Q: What does r2SCAN give for MnPV (Pnma, orthorhombic)?
A: The theoretical density is 6.34 g/cc, the signed distance to the hull of all other phases (positive above) is -39 meV per atom, the energy of cohesion is 4.52 eV/atom and the DOS at the Fermi level is 0.60 per eV per atom.

Q: What does PET-MAD, quasi-harmonic to first order, on a structure that the potential relaxed and DFT didn't give for BaO₆Sb₂ (P3̄1m, trigonal)?
A: The thermal expansion coefficient along the c axis at 300 K from a machine-learned potential is 7.0 ppm/K.